Computed values

| Crystal | Symmetry | Case | Method | Remark | Result |
|---|---|---|---|---|---|
| BaAg$_{2}$SiS$_{4}$ | No. 23 | - | r2SCAN | - | electron–LO-phonon coupling constant α$_{e}$ 1.16; polaron binding energy E$_{pol}$ (electron) 29 meV; electron polaron effective mass 0.35 m₀; hole Fröhlich coupling constant 1.49; h⁺ polaron binding energy 37 meV; polaron mass for holes 0.62 m₀ |
| La$_{4}$RuRh$_{2}$ | No. 12 | - | r2SCAN | - | median phonon energy weighted by contribution to the resistivity at 77 K 8.4 meV |
| MgCu2-type SrAl$_{2}$ | No. 227 | - | r2SCAN | - | phonon free energy at 50 K 31 meV atom⁻¹; phonon free energy at 100 K 28 meV atom⁻¹; phonon free energy at 200 K 10 meV atom⁻¹; phonon free energy at 298 K -18 meV atom⁻¹; phonon free energy at 600 K -149 meV atom⁻¹; phonon free energy at 1000 K -381 meV atom⁻¹ |
| α-KHF$_{2}$ | No. 140 | electrons | HSE06 + spin-orbit coupling | - | maximum PF/τ at 300 K 3.2 ×10¹⁰ W/(m K² s); maximum PF/τ at 600 K 8.9 ×10¹⁰ W/(m K² s); maximum PF/τ at 900 K 16 ×10¹⁰ W/(m K² s) |
| C$_{3}$H$_{11}$AlOSi | No. 15 | holes | HSE06 + spin-orbit coupling | The holes are so heavy that they may hop rather than move in bands, which the calculation assumes | Seebeck coefficient (1e+18 cm⁻³ doping, 900 K) 779 μV K⁻¹; Seebeck coefficient (1e+19 cm⁻³ doping, 900 K) 580 μV K⁻¹; Seebeck coefficient (1e+20 cm⁻³ doping, 900 K) 381 μV K⁻¹; Seebeck coefficient (1e+21 cm⁻³ doping, 900 K) 178 μV K⁻¹ |
| CsCuS | Cmcm | at 300 K | r2SCAN+rVV10 | - | median group velocity of heat-carrying phonons along the direction of highest thermal conductivity 1.5 km/s; median phonon lifetime (heat-carrying modes, κ$_{max}$ direction) 2.9 ps |
| CaLaAsTe | No. 160 | - | r2SCAN+rVV10 | - | average Ca vibrational frequency ω$_{av}$ 162 cm^-1; average La vibrational frequency ω$_{av}$ 108 cm^-1; average As vibrational frequency ω$_{av}$ 141 cm^-1; average Te vibrational frequency ω$_{av}$ 96 cm^-1 |
| Zr$_{3}$TiS$_{8}$ | No. 166 | - | r2SCAN+rVV10 | - | constant-volume specific heat (Cv, 298 K) 0.466 J g⁻¹ K⁻¹ |
| huntite-type CeSc$_{3}$(BO$_{3}$)$_{4}$ | - | - | r2SCAN+U and HSE06 | signs depend on the cell's orientation | piezoelectric stress coefficient e$_{11}$ -0.87 C m⁻²; piezoelectric stress coefficient e$_{14}$ 0.40 C m⁻² |
| BaCu$_{2}$P$_{4}$ | No. 70 | electrons | r2SCAN + spin-orbit coupling | The undoped crystal's own electrons and holes change the coefficient by 10 μV/K or more up to 10²¹ per cm³ at 300 K, up to 10²¹ at 600 K and up to 10²¹ at 900 K, and the second set's often at heavier doping and lower temperature too. Those values, of which some even have their sign reversed, hang on the overlap, and on giving electrons and holes the same relaxation time. r2SCAN can close a real gap. HSE06 gives these bands no gap | Seebeck coefficient (1e+18 cm⁻³ doping, 600 K) 1 μV K⁻¹; Seebeck coefficient (1e+19 cm⁻³ doping, 600 K) 0 μV K⁻¹; Seebeck coefficient (1e+20 cm⁻³ doping, 600 K) -4 μV K⁻¹; Seebeck coefficient (1e+21 cm⁻³ doping, 600 K) -24 μV K⁻¹ |
| NaDyNiWO$_{6}$ | No. 4 | for T = 600 K | r2SCAN+U | - | frequency at 50% cumulative lattice thermal conductivity 50 cm^-1; frequency at 90% cumulative lattice thermal conductivity 162 cm^-1 |
| Zn(N3)2 | C2 | - | HSE06 | - | high-frequency dielectric constant 2.81; refractive index (RI) 1.68; birefringence δ 0.400; reflectance R (hν < E$_{g}$) 0.064; clamped-ion polarisability 8.87 Å³ per formula unit |
| BiRuF$_{6}$ | No. 148 | - | r2SCAN and HSE06 | - | position of the strongest infrared absorption band 437 cm^-1; IR intensity of the most intense mode 1373 km/mol; infrared intensity sum 3401 km/mol; highest polar LO phonon frequency 584 cm^-1 |
| beta-HfMo$_{2}$O$_{8}$ | - | - | r2SCAN | - | high-frequency dielectric constant 4.47; ionic part of the relative permittivity 8.26; refractive index (RI) 2.11; birefringence δ 0.065; reflectance R (hν < E$_{g}$) 0.128; clamped-ion polarisability 18.2 Å³ per formula unit |
| ZnAl2Se4 | I-4 | holes | HSE06 + spin-orbit coupling | - | Seebeck coefficient (1e+18 cm⁻³ doping, 300 K) 581 μV K⁻¹; Seebeck coefficient (1e+19 cm⁻³ doping, 300 K) 384 μV K⁻¹; Seebeck coefficient (1e+20 cm⁻³ doping, 300 K) 200 μV K⁻¹; Seebeck coefficient (1e+21 cm⁻³ doping, 300 K) 84 μV K⁻¹ |
| AgScSeS | No. 160 | - | r2SCAN | - | phonon free energy at 50 K 29 meV atom⁻¹; phonon free energy at 100 K 23 meV atom⁻¹; phonon free energy at 200 K 0.0 meV atom⁻¹; phonon free energy at 298 K -34 meV atom⁻¹; phonon free energy at 600 K -181 meV atom⁻¹; phonon free energy at 1000 K -436 meV atom⁻¹ |